First-principles data

r2SCAN gives AlMgCaLiS4 (Pc) a hydrostatic piezoelectric coefficient of 15.0 pC/N, a largest piezoelectric shear coefficient of 63.9 pC/N and a largest coupling of a shear thickness vibration of 36.5 %.
r2SCAN gives TaO5As (C2) a hydrostatic piezoelectric coefficient of 15.9 pC/N, a least principal strain coefficient in a field along the polar axis of -6.9 pC/N, a largest piezoelectric shear coefficient of 27.7 pC/N and a largest coupling of a shear thickness vibration of 18.0 %.
r2SCAN gives ordered MgSn0.5Ge0.5N2 (Pmn21) a hydrostatic piezoelectric coefficient of 0.7 pC/N, a least principal strain coefficient in a field along the polar axis of -4.1 pC/N, a largest piezoelectric shear coefficient of 9.5 pC/N and a largest coupling of a shear thickness vibration of 8.4 %.
r2SCAN gives zinc-blende GaAs (F-43m) a hydrostatic piezoelectric coefficient of 0.0 pC/N, a largest piezoelectric shear coefficient of 4.0 pC/N and a largest coupling of a shear thickness vibration of 0.8 %.
r2SCAN gives Zn(OH)2·H2O (P1) a hydrostatic piezoelectric coefficient of 13.1 pC/N, a largest piezoelectric shear coefficient of 17.4 pC/N and a largest coupling of a shear thickness vibration of 6.2 %.
r2SCAN gives VO2F (vanadium dioxyfluoride) (Cc) a hydrostatic piezoelectric coefficient of 25.3 pC/N, a largest piezoelectric shear coefficient of 88.8 pC/N and a largest coupling of a shear thickness vibration of 40.6 %.
r2SCAN gives NbCsO2F2 (Amm2) a hydrostatic piezoelectric coefficient of 13.7 pC/N, a least principal strain coefficient in a field along the polar axis of -5.5 pC/N, a largest piezoelectric shear coefficient of 209.1 pC/N and a largest coupling of a shear thickness vibration of 81.1 %.
r2SCAN gives rhombohedral BTO (R3m) a hydrostatic piezoelectric coefficient of 23.5 pC/N, a least principal strain coefficient in a field along the polar axis of 5.4 pC/N, a largest piezoelectric shear coefficient of 331.0 pC/N, a largest coupling of a shear thickness vibration of 78.5 % and a sensing figure of a clamped film of 10.1 GV/m.
r2SCAN gives Na3PO4 (Pmn21) a hydrostatic piezoelectric coefficient of 0.4 pC/N, a least principal strain coefficient in a field along the polar axis of -8.1 pC/N, a largest piezoelectric shear coefficient of 18.4 pC/N and a largest coupling of a shear thickness vibration of 16.8 %.
r2SCAN predicts that GaLaAs2 (Cmc21) has a hydrostatic piezoelectric coefficient of 3.3 pC/N, a least principal strain coefficient in a field along the polar axis of -0.2 pC/N, a largest piezoelectric shear coefficient of 3.3 pC/N and a largest coupling of a shear thickness vibration of 0.2 %.
r2SCAN gives SiC3 (P63mc) a hydrostatic piezoelectric coefficient of 0.1 pC/N, a least principal strain coefficient in a field along the polar axis of -0.1 pC/N, a largest piezoelectric shear coefficient of 3.4 pC/N and a largest coupling of a shear thickness vibration of 0.3 %.
r2SCAN gives AlN (aluminum nitride) (I-43d) a hydrostatic piezoelectric coefficient of 0.0 pC/N, a largest piezoelectric shear coefficient of 4.5 pC/N and a largest coupling of a shear thickness vibration of 3.3 %.